DFT results

- corundum (Al₂O₃), substitutional Cl impurity at the O site adjacent to a substitutional Y impurity at the Al site (Cl_O–Y_Al), charge +2, spin 1/2, about C1 symmetry, nucleus: Cl with 3 Al at 2.15 to 2.25 Å and 1 Y at 2.55 Å, part of the defect, 6.12 Å from the atom with the most spin: PBEsol on HSE06 geometries (remark: the sign means little, as η is near 1) quadrupole coupling eQVzz/h of ³⁵Cl 13.7 MHz